First-principles data

At the DFT-HSE06 level, KGaTe₂ [I4̄2d, No. 122] shows a formation energy from the elements of -0.79 eV per atom. According to r2SCAN+rVV10, Au₅InSb [P4/mmm, No. 123] has a formation energy from the elements of -0.01 eV per atom. At the DFT-r2SCAN level, YNiP2 [I-4m2] shows a formation energy from the elements of -1.16 eV per atom. At the PET-OMAD-S (machine-learned potential) level, InAlTe3 [R32] shows a formation energy from the elements of -0.26 eV per atom. At the DFT-PBEsol level, SrZn2Pd3 [P6/mmm] shows a formation energy from the elements of -0.63 eV per atom. At the BLYP level, ZnSi [Pnma, No. 62] (remark: doubtful: it includes the strain energy of another functional's geometry) shows a formation energy from the elements of 0.36 eV per atom. According to rMS-RPBEl, Ag₂Al₂SeS₃ [C2, No. 5] has a formation energy from the elements of -0.66 eV per atom. According to r2SCAN+rVV10, H₂Sn₂SOI₂ [Cm, No. 8] has a formation energy from the elements of -0.73 eV per atom.